According to HSE, Ta2WCN2 in P1 has a DOS near E_F (about ±0.4 eV) of 0.109 states/eV per atom.
At the HSE level, a manganese substitutional on molybdenum (site 2 of 2) in molybdenum aluminum carbide (Mo2AlC) in R3m, No. 160 (1 in 14) shows a DOS near E_F (about ±0.4 eV) of 0.371 states/eV per atom, a spin polarization P close to the Fermi level of -4.36 %, a net μ_spin per cell of 4.49 μ_B and a largest atomic spin magnetic moment of 3.789 μ_B.
According to r²SCAN+SOC, a neutral scandium antisite on the platinum site in scandium platinum carbide (Sc3PtC) in Imma, No. 74 (30-atom cell) has a DOS near E_F (about ±0.4 eV) of 0.722 states/eV per atom.
According to HSE, neutral interstitial platinum in strontium platinum gallium arsenide (Sr2Pt4Ga3As) in C222, No. 21 (30-atom cell) has a DOS near E_F (about ±0.4 eV) of 0.301 states/eV per atom.
At the r²SCAN level, Sb substituting for Cd (site 2 of 2) in CaCd3O4 in P4/mmm (8.33% Sb) shows a DOS near E_F (about ±0.4 eV) of 0.055 states/eV per atom.
According to r²SCAN, Al5N2AsSb2 in Imm2, No. 44 has a DOS near E_F (about ±0.4 eV) of 0.203 states/eV per atom.
According to r²SCAN+SOC, Ga substituting for Sn in CaLa2CSn in P2/m (1 in 6) has a DOS near E_F (about ±0.4 eV) of 0.448 states/eV per atom.
At the BEEF-vdW level, Zr5Ge3 in P63/mcm shows a DOS near E_F (about ±0.4 eV) of 0.561 states/eV per atom.
At the MS0 level, a gallium substitutional on tin in Ca-Au-Sn compound Ca3Au4Sn in R-3m, No. 166 (1 in 4) shows a DOS near E_F (about ±0.4 eV) of 0.377 states/eV per atom.
At the r²SCAN+SOC level, a neutral titanium antisite on the silicon site in titanium rhodium silicide (TiRh2Si) in I4/mmm, No. 139 (32-atom cell) shows a DOS near E_F (about ±0.4 eV) of 0.427 states/eV per atom.
At the r²SCAN+SOC level, Ti substituting for Sc in ScTaCr4 in F-43m (1 in 4) shows a DOS near E_F (about ±0.4 eV) of 0.570 states/eV per atom.
At the GGA-PBEsol level, a neutral Fe-on-Co antisite (site 1 of 2) in FeCo6Ge in P-6m2 (24-atom cell) shows a DOS near E_F (about ±0.4 eV) of 1.269 states/eV per atom, a spin polarization P close to the Fermi level of -32.76 %, a net μ_spin per cell of 31.21 μ_B and a largest atomic spin magnetic moment of 2.409 μ_B.